Calculated properties

[r2SCAN] SiC in P63mc, Mg on Si's site at the Si core of the basal 30° Shockley partial, 4H polytype, Burgers vector 1/3⟨1-100⟩, line along ⟨11-20⟩, glide plane (0001), core structure: glide set, with its core atoms paired along the line, one defect per 12.3 Å of line (remark: this method missed its lab check in Si): binding energy to the dislocation (positive if they attract, Fermi level 0.44 eV above the valence band) = 2.58 eV, binding energy to the dislocation (positive if they attract, Fermi level 2.44 eV above the valence band) = 0.76 eV